Simulation summary

1. Si in Fd-3m, No. 227, substitutional Ga on the Si site at the 90° Shockley partial dislocation, Burgers vector 1/6⟨112⟩, line along ⟨110⟩, glide plane (111), core structure: glide set, with the double-period reconstruction, one defect per 15.4 Å of line: HSE06 on r²SCAN geometries (remark: the same calculation in r2SCAN missed its lab check) binding energy to the dislocation (positive if they attract, charge -1) 0.41 eV